First-principles data

DFT-PBEsol predicts that Sn3Cu5Au4 (space group P3m1, #156) has an electronic density of states near the Fermi level (within about 0.4 eV) of 0.258 states/eV per atom.

DFT-PBEsol predicts that NbTi3O8 (space group Immm, #71) (lattice fixed to that of Ti3VO8) (remark: doubtful) has an electronic density of states near the Fermi level (within about 0.4 eV) of 0.343 states/eV per atom.

DFT-PBEsol gives FeCo (space group P-3m1, #164) (remark: doubtful) an electronic density of states near the Fermi level (within about 0.4 eV) of 1.262 states/eV per atom and a highest spin moment of any atom of 1.516 Bohr magnetons. Measurements on FeCo (CuZn type, Pm-3m) find an ordered moment of 3 μB (for Fe, ordered state).

DFT (r2SCAN) predicts that Mn2Ti Laves phase (remark: doubtful) has an electronic density of states near the Fermi level (within about 0.4 eV) of 0.634 states/eV per atom, a spin polarisation in the vicinity of the Fermi level of -18.67 % and a highest spin moment of any atom of 3.371 Bohr magnetons.

DFT (r2SCAN) gives Fe4O5 (space group Cmcm, #63) an electronic density of states near the Fermi level (within about 0.4 eV) of 0.339 states/eV per atom, a spin polarisation in the vicinity of the Fermi level of -99.49 % and a highest spin moment of any atom of 3.787 Bohr magnetons.

DFT-PBE predicts that Ti5HfSi6 (space group Pmmm, #47) (at p = 5 GPa) has an electronic density of states near the Fermi level (within about 0.4 eV) of 0.562 states/eV per atom.

PBE+D3(BJ) gives Ag3InO2 (space group Cmce, #64) (ε_biax = -0.5% in the (100) plane) an electronic density of states near the Fermi level (within about 0.4 eV) of 0.118 states/eV per atom.

DFT-PBEsol predicts that Sc3C2F (space group P-3m1, #164) (P3m1-ordered, unlike-pair fraction 17%) has an electronic density of states near the Fermi level (within about 0.4 eV) of 0.516 states/eV per atom and an E − E(P-3m1 order, 33% unlike pairs) of 306.7 meV atom⁻¹.

DFT (r2SCAN) gives NbTaHf2N4 (space group P3m1, #156) (P3m1-ordered, unlike-pair fraction 20%) an electronic density of states near the Fermi level (within about 0.4 eV) of 0.232 states/eV per atom.

rev-vdW-DF2 gives MoW2SnS8 (space group P3m1, #156) an electronic density of states near the Fermi level (within about 0.4 eV) of 0.075 states/eV per atom.

MS2 gives TiWO4 (space group Pmn21, #31) (ε_biax = -2% in the (001) plane) an electronic density of states near the Fermi level (within about 0.4 eV) of 0.368 states/eV per atom.

DFT (r2SCAN) gives MoTa2C3 (space group C2/m, #12) (uniaxial [001] strain of +0.75%) an electronic density of states near the Fermi level (within about 0.4 eV) of 0.386 states/eV per atom, an E_strained − E_unstrained of 0.858 meV atom⁻¹ and a uniaxial normal stress (compression negative) of 3.497 GPa.

rVV10 predicts that Mo3Nb2Hf3N8 (space group Pm, #6) (uniaxial [100] strain of +3%) has an electronic density of states near the Fermi level (within about 0.4 eV) of 0.403 states/eV per atom.

DFT (r2SCAN) gives MoReS2Te2 (space group Imm2) (+1.2% biaxial strain in the (001) plane) an electronic density of states near the Fermi level (within about 0.4 eV) of 0.422 states/eV per atom, an E_strained − E_unstrained of 1.668 meV atom⁻¹ and a direction-averaged in-plane stress σip (positive for tension) of 0.935 GPa.

DFT-PBEsol gives TaNbRu2 (space group P4mm) an electronic density of states near the Fermi level (within about 0.4 eV) of 0.854 states/eV per atom.

DFT-PBE predicts that ReWO6 (space group Pmma, #51) has an electronic density of states near the Fermi level (within about 0.4 eV) of 0.133 states/eV per atom.